At the HSE06 on r2SCAN geometries level, an O atom (bonded to 2 In and 1 Zn; 3.05 Å from the defect) at interstitial H (charge +1; as a hydroxyl; nearest metals Zn at 2.3 Å, Zn at 2.4 Å, In at 2.6 Å, Zn at 2.7 Å and Ga at 2.9 Å) in a-InGaZnO₄ (low density, 4.75 g/cc) (remark: such values missed their lab check; a learned potential made the glass) shows a C_Q(¹⁷O) of 5.47 MHz.